Simulation summary

compound; space group; case; functional; remark; result
VSn2PtS8; Cm, no. 8; two-dimensional crystal, 1 layer; rVV10; -; net magnetization 0.1 μ_B/atom
CaAg2Ga2; I4/mmm, no. 139; cadmium on the gallium site (Cd_Ga), 1 in 18; PET-OMat-S (machine-learned potential); -; ΔE_sub 0.4 eV
Ni8Cu; I4/mmm, no. 139; -; DFT-PBEsol; -; net magnetization 0.5 μ_B/atom
LaLuNb2O8; P2, no. 3; fluorine on the oxygen site (F_O) (site 1 of 4), 1 in 16; r2SCAN+D3(BJ); -; "M_tot per cell 1 Bohr magnetons; largest on-site spin moment 0.353 Bohr magnetons"
Co2PtNi2Al5; P4mm; neutral Pt-on-Co antisite (site 2 of 2), 40-atom cell; DFT-r2SCAN; -; "N(E) within ~0.4 eV of E_F 0.374 states/eV per atom; spin polarization near the Fermi level 13.67 %; largest on-site spin moment 0.902 Bohr magnetons"
(11-20) Ge4S2SeTe surface; R3m, no. 160; 3.9 Å film; HSEsol; -; theoretical electronic band gap 1.6 eV
MgSbSe2I; C2/m; (100) surface, 19.8 Å film; DFT-HSE06; -; theoretical minimum direct band gap 1.594 eV
CaCuBi; F-43m, no. 216; -; DFT-PBEsol; without LO-TO splitting; top zone-centre optical mode 193 1/cm